We ran DFT-LDA on InAlSeTe (P3m1) (-0.8% biaxial strain in the (0001) plane) and found that its hole conductivity effective mass (directional harmonic mean) is 0.289 mₑ, its energy difference ΔE with respect to the unstrained lattice is 1.044 meV atom⁻¹ and its mean in-plane normal stress in the tension-positive convention is -0.726 GPa.
When SrPbZr2O6 (Pmm2, #25) is calculated with DFT (PBE) (remark: doubtful), the hole conductivity effective mass (directional harmonic mean) is 1.849 mₑ.